| Crystal | Space group | Functional | CIELAB lightness L* | a* value | b* | C* (CIELAB color) |
|---|---|---|---|---|---|---|
| Y2Pt3ZnSi4 | #115 | r²SCAN | 70 | 3 | -2 | 3 |
| Mg3NiPd2 | P4/mmm | r²SCAN | 81 | 5 | 7 | 8 |
| BaPdBi3 | #31 | r2SCAN+rVV10 | 79 | 2 | 3 | 3 |
| SrAgAuIn | #160 | r²SCAN | 84 | 0.00 | 22 | 22 |
| Ni6AuZn5 | #10 | r²SCAN | 79 | 0.00 | 11 | 11 |
| La3Cu2In | #123 | r²SCAN | 80 | -5 | 3 | 6 |
| MgRh6Al5 | Immm | r²SCAN | 76 | 1 | 2 | 2 |
| Hf4AuAl3 | Pmm2 | r²SCAN | 74 | 2 | 1 | 3 |
| Sc4ZnGaAl2 | R-3m | r²SCAN | 81 | -1 | 4 | 4 |
| Y3Pd4P4 | #71 | r²SCAN | 71 | -2 | 2 | 3 |
| Te | #58 | r2SCAN+rVV10 | 85 | 0.00 | -2 | 2 |
| Ni3Be2Si2 | #160 | r²SCAN | 77 | 5 | 17 | 18 |
| Nb2NiS5 | #63 | r2SCAN+rVV10 | 70 | 4 | 2 | 4 |
| CaSc2Mg | #99 | r²SCAN | 81 | -1 | 3 | 3 |
| Pt2PdIn | #123 | r²SCAN | 83 | 1 | 2 | 2 |
| Ni3Rh2B2 | #12 | r²SCAN | 81 | 2 | 7 | 7 |
| Ca2Ni2Zn3 | C2/m | r²SCAN | 78 | 3 | 4 | 5 |
| Ta4W3 | #139 | r²SCAN | 78 | 1 | 2 | 2 |
| Zr6AuTe2 | P-62m | r²SCAN | 78 | 0.00 | 5 | 5 |
| Ag2CuSbTe4 | #121 | r2SCAN+rVV10 | 64 | -5 | 0.00 | 6 |
| IrCuAu | #129 | r²SCAN | 86 | -1 | 3 | 3 |
| VNiCuZn | #99 | r²SCAN | 79 | -1 | 0.00 | 1 |
| Ca2PtCu3Ge4 | #115 | r²SCAN | 83 | -2 | 26 | 26 |
| YMgPtZn | #216 | r²SCAN | 74 | 16 | 22 | 27 |
| TiRuAs | #62 | r²SCAN | 78 | 1 | 1 | 1 |
| MgPdRh2O6 | #65 | r²SCAN | 60 | -4 | -7 | 8 |
| Mg2Pt4CuSi3 | #115 | r²SCAN | 83 | -2 | 10 | 10 |
| ScHfCS | #164 | r²SCAN | 65 | 3 | -2 | 3 |
| MnFe2AuN | P4/mmm | r²SCAN | 75 | 0.00 | 4 | 4 |
| ordered SrMg0.5Zn0.5Cu | #72 | r²SCAN | 89 | -6 | 10 | 12 |
| Ag5Br4Cl2 | C2/m | r2SCAN+rVV10 | 38 | -2 | -5 | 6 |
| UFe4Al8 | I4/mmm | r²SCAN | 78 | 2 | 3 | 4 |